monoclinic RuAsTe in P2₁/c, No. 14 by WC (remark: doubtful: it includes the strain energy of another functional's geometry) -> E_f -0.41 eV atom⁻¹
orthorhombic Ba₂Au₃Pb in Pmm2, No. 25 by BLYP -> E_f -0.78 eV atom⁻¹